SiO₂(101) (α-cristobalite, single SiOH: 4.9 nm⁻²), intact adsorbed La(iPrCp)3, coverage 0.61 × 10¹⁴ cm⁻²
functional: r2SCAN on r2SCAN+rVV10 geometries
adsorbate-induced VL shift vs. the surface before adsorption: -0.14 eV